Computed values

| compound | space group | case | theory | remark | result |
|---|---|---|---|---|---|
| SiH4 adsorbed on W(110), with half a layer of O in threefold hollows (2×1) | - | coverage 0.88 per nm², intact | rev-vdW-DF2 | at best metastable, as a reacted form is lower in r2SCAN+rVV10 | min. d(H–W), adsorbate H to surface W 1.99 angstrom |
| Pca2₁ Hf₀.₅Zr₀.₅O₂ with 6.25% Ge on the cation sites | - | (111) film with εxx = εyy = +2% in the film plane, one Hf₁₅Zr₁₅Ge₂O₆₄ SQS supercell, homogeneous reversal, former spacer layers carrying the polarization afterwards and former polar layers acting as spacers | r2SCAN+rVV10 | - | average anion displacement during polarization switching, measured against the cations 0.411 angstrom; path-averaged Z* per anion -1.91 e |
| gaseous GeCl2(py) | - | name: dichloro(pyridine)germanium | ωB97M-V//ωB97X-D3(BJ) | - | weight of Cl-centered 3p orbitals in the vertical-ionization hole orbital 40 %; weight of Ge-centered 4s orbitals in the vertical-ionization hole orbital 28 %; weight of Ge-centered 4p orbitals in the vertical-ionization hole orbital 24 %; rms radius of the orbital vacated by ionization without geometry relaxation 2.0 angstrom |
| free pair of neutral molybdenum and antimony atoms | - | ΔE = E_pair − ΣE_atom, lowest electronic state identified | scalar-relativistic CCSD(T) | not checked against measurements | E_int at R = 0.35 Å 8416.8 eV; E_int at R = 0.4 Å 5775.3 eV; E_int at R = 0.45 Å 4143.4 eV; E_int at R = 0.5 Å 3078.5 eV; E_int at R = 0.6 Å 1772.3 eV; E_int at R = 0.7 Å 1028.2 eV |
| gas-phase dissociation BMeI2⁻ → BI2 + CH3⁻ | - | - | ωB97M-V//ωB97X-D3(BJ) | not checked against measurements | 0 K dissociation energy 5.12 eV |
| SiGe (F-43m) with In on 6.25% of the Ge sites (1.5×10²¹ cm⁻³) | - | ordered alloy, periodic array of neutral dopants, at the undoped r2SCAN lattice, no spin-orbit coupling | LAK on r2SCAN geometries | not checked against measurements | spectral weight of the unfolded band at the Fermi surface 68 %; proportion of the band's wavefunction weight on In sites at E = EF 11 %; band weight on replaced host atom (undoped, at FS) 3.6 % |
| free-standing HfO₂ slab (parent phase: tetragonal P42/nmc, orientation: (100), cation layers: 10) | - | indices based on a 3.6 × 3.6 × 5.2 Å unit cell, bare surfaces | r2SCAN+rVV10 | not checked against measurements; it may have no barrier to the lower form; only metastable | mean cation–anion bond length in cation layer 1 (numbered from the surface, average of the two faces) 2.125 angstrom; mean cation–anion bond length in cation layer 2 (numbered from the surface, average of the two faces) 2.123 angstrom; mean cation–anion bond length in cation layer 3 (numbered from the surface, average of the two faces) 2.165 angstrom; mean cation–anion bond length in cation layer 4 (numbered from the surface, average of the two faces) 2.145 angstrom; mean cation–anion bond length in cation layer 5 (numbered from the surface, average of the two faces) 2.153 angstrom |
| Ni(CH₂CHCH₂)(a) → Ni(CH₂CHCH)(a) + H(a) on NiAl(110)-Al/Ni | - | - | r2SCAN+rVV10//rev-vdW-DF2 | the same calculation in rev-vdW-DF2 missed its lab check | forward activation barrier from the adsorbed reactant 1.19 eV |
| H_i in a-In-Zn-O (In:Zn = 1:3) | - | hydrogen forming a hydroxyl on oxygen bound to Zn, In and Zn at 2.16, 2.25 and 2.26 Å, closest other O 2.1 Å from H, charge state +1 | r2SCAN | a learned potential made the glass; this method's wavenumbers just missed their lab check | O-H stretching mode frequency (harmonic) 3582 cm⁻¹; O–H bond length 0.974 angstrom; H Bader charge 0.57 e |
| water-induced Si–Sn bond scission in aqueous Si(OH)₃-SnH₃ (a molecular model of SiGeSn) | - | associative mechanism, in pure water, 3 extra water molecules treated explicitly | LC-ωPBE-D3(BJ)/SMD//B3LYP-D4 | this method missed its lab check | free energy of the third intermediate, with the bond cleaved and a new group attached to the centre, with respect to the isolated reactants at 25 °C 67.9 kJ mol⁻¹; ΔG‡ of TS4 measured from the separated reactants at 25 °C (Si–O scission and H transfer) 82.1 kJ mol⁻¹; Gibbs energy of the fourth intermediate relative to the separated reactants (with the bond broken and a new group on the center, 25 °C) 35.5 kJ/mol; TS5 Gibbs free energy w.r.t. reactants at infinite separation (H transfer, 25 °C) 32.3 kJ mol⁻¹; relative Gibbs energy of the post-reaction complex (25 °C, separated reactants as zero) -73.5 kJ mol⁻¹ |
| solution-phase Si(OH)₂F-H (in H2O) | - | reactant, before attack at the bond written as a dash | B3LYP-D4/C-PCM | - | d(Si–H) for the bond to the leaving group 1.460 angstrom |
| gas-phase reaction InH2(NHMe) → InH2 + NHMe | - | - | CCSD(T)//PBE0-D3(BJ) | not checked against measurements | bond dissociation enthalpy (BDE) at 298 K 296.4 kJ mol⁻¹ |
| amorphous In-Ga-O with In:Ga = 1:1 | - | Ga atom (bonded to 5 O; to 4 O without the defect; 2.58 Å from the defect) at interstitial H (charge -1; as H on metal; nearest metals In at 1.9 Å, In at 2.0 Å, Ga at 2.6 Å, In at 2.9 Å and Ga at 3.4 Å) | r2SCAN | not checked against measurements; a learned potential made the glass; usually not the lowest form at this charge; includes a lasting rearrangement of the glass; without the cell's charged background, about 0.2 eV higher per unit of positive charge; with the core hole its sign may differ | initial-state chemical shift of the Ga 1s binding energy from its mean in the defect-free film 0.24 eV; Ga 1s BE shift (initial state only, same atom, defective minus pristine) 0.27 eV |
| gaseous SiBr(OMe)3 | - | name: bromotrimethoxysilane | ωB97X-D3(BJ) | - | silicon–bromine distance 2.226 angstrom; central atom–ligand distance d(Si–O) 1.616 angstrom; Br–Si–O angle 109 deg; bond angle ∠(O–Si–O) 110 deg |
| GaN/Si₃N₄ heterostructure formed on the polar surfaces of GaN | - | Si atom (bonded to 5 N at 1.81 to 1.92 Å; 3.1 Å into the amorphous Si3N4 from the interface at the N face (000-1) of GaN) in a stack | HSE06 | one small model of the interface | ground-state Si partial charge from intrinsic atomic orbitals 1.43 e |
| 4H-SiC | P63mc | interstitial H, 4H polytype, charge +1, Cs symmetry | HSE06 at r2SCAN's lattice | - | H-C bond distance at the defect site 1.115 angstrom |
| free pair of neutral aluminum and lead atoms | - | ΔE = E_pair − ΣE_atom, lowest electronic state identified | scalar-relativistic MP2 | not checked against measurements; lacks spin-orbit coupling, which matters here | E_int at R = 1 Å 136.1 eV; E_int at R = 1.1 Å 87.65 eV; E_int at R = 1.2 Å 57.52 eV; E_int at R = 1.3 Å 38.28 eV; E_int at R = 1.4 Å 25.63 eV; E_int at R = 1.5 Å 17.12 eV |
| clean Si(001)-(2×1) with one Ge atom in the nearest equivalent top-layer site not bonded to the reaction site | - | reaction PH3(g) → PH2* + H* (dissociative adsorption) at the two atoms of one dimer (bare Si and bare Si), lateral cell area of 2.36 nm² | HSE06-D3(BJ)//r2SCAN+rVV10 | r2SCAN+rVV10 missed its lab check on barriers; the adsorbed state is at another site | activation energy from the adsorbed state 0.87 eV |
| magnesium oxide MgO | - | Cu substitutional on Mg (Cu_Mg), most stable configuration of each charge state | HSE06 | the supercell may bias an open shell's anisotropy; not checked against measurements | thermodynamic transition level ε(+1/0) relative to the valence band maximum at a hydrostatic volumetric strain of -1.5% 1.418 eV; thermodynamic transition level ε(+1/0) relative to the valence band maximum at a hydrostatic volumetric strain of +1.5% 1.366 eV; ε(+1/0) − E_VBM at -2% (001) biaxial strain, lowest-energy orientation 1.260 eV; ε(+1/0) − E_VBM at +2% (001) biaxial strain, lowest-energy orientation 1.226 eV; ε(+1/0) − E_VBM for the lowest-energy orientation under [110] uniaxial stress at -1% strain 1.341 eV; ε(+1/0) − E_VBM for the lowest-energy orientation under [110] uniaxial stress at +1% strain 1.313 eV |
| CH₃NC(CH₃)(O)NCH₃* decomposition to Me-amd* and O* over Cu(111) | - | Me-amd: N,N'-dimethylacetamidinate | harmonic transition-state theory on r2SCAN+rVV10//rev-vdW-DF2 | the same calculation in rev-vdW-DF2 missed its lab check on barriers | log10 of the forward rate coefficient in s⁻¹ at 200 °C 11.9; log10 of the forward rate coefficient in s⁻¹ at 300 °C 12.1; log10 of the forward rate coefficient in s⁻¹ at 400 °C 12.3; log₁₀(k_−1/s⁻¹), reverse step, per site with θ = 1 for each reacting adsorbate, T = 300 °C -0.6 |
| gas-phase reaction Mo(PF3)6 → Mo(PF3)5 + PF3 | - | - | r2SCAN-D4//PBE0-D3(BJ) | this method missed its lab check | bond dissociation enthalpy (BDE) at 298 K 182.4 kJ mol⁻¹ |
| 4H-SiC (P63mc) doped with nitrogen to 1.0×10²¹ cm⁻³ (2.08% of the silicon sites) | - | neutral impurity under periodic boundary conditions, hexagonal-layer site surrounded by 4 C, site-symmetry group 3m, cell held at the undoped r2SCAN lattice, without spin-orbit coupling | r2SCAN | not checked against measurements; another form is close in energy, and other methods may prefer it | calculated average position of the spin-majority impurity-derived gap band with respect to the valence band top 1.01 eV; calculated minimum energy E_min of the impurity-derived majority-spin gap states (vs. VBM) 1.00 eV; calculated in-gap impurity band (IB) upper edge for majority spin (VBM = 0) 1.02 eV; filling fraction of the dopant-induced majority-spin band in the gap 100 %; projection of the spin-up (majority) in-gap impurity band onto the N atom 35 %; proportion of the impurity-induced majority-spin gap states on the nitrogen atom's nearest neighbours 32 % |
| gas-phase reaction Al(CH3CH(CH2)CH3)2Cl → AlH(CH3CH(CH2)CH3)Cl + CH3C(CH2)CH3 | - | - | CCSD(T)//PBE0-D3(BJ) | the same calculation in ωB97M-V missed its lab check on main-group barriers | activation enthalpy at 298 K (one step) 116.2 kJ mol⁻¹ |
| Si | - | Y substitutional (Y_Si), q = +1, Y relaxed off-site, no electron–phonon scattering, defect density 1e20 cm⁻³ | r2SCAN + T-matrix and Boltzmann transport | this method missed its lab check on dopants that give free carriers; rough, as its electronic state depends on the k-points; sensitive to a small gap between the defect's levels | mean inverse phonon lifetime at 1 THz from the defect mass difference alone 0.14 ns⁻¹; mean inverse phonon lifetime at 1.5 THz from the defect mass difference alone 0.87 ns⁻¹; mean inverse phonon lifetime at 2 THz from the defect mass difference alone 4.0 ns⁻¹; mean inverse phonon lifetime at 3 THz from the defect mass difference alone 110 ns⁻¹; mean inverse phonon lifetime at 4 THz from the defect mass difference alone 94 ns⁻¹; mean inverse phonon lifetime at 6 THz from the defect mass difference alone 49 ns⁻¹ |